We ran DFT (r2SCAN) on the hafnium gallium nitride Hf3GaN (Cmcm, orthorhombic) and found that its bulk modulus is 170 GPa.